DFT results

- amorphous Al₂O₃ with 7.2 OH/nm², reaction WF6 → WF5* + F* at a full inhibitor layer of aniline (bound by aniline + OH* → C6H6N* + H2O; 4.5 per nm²), 1.11 nm² surface unit cell: r²SCAN+rVV10 (remark: one patch of a glass that a learned potential made; the slab has a lower form) W–O distance between the reacting atoms in the transition state 1.99 Å, F–Al distance between the reacting atoms in the transition state 1.88 Å, W–F distance between the reacting atoms in the transition state 2.78 Å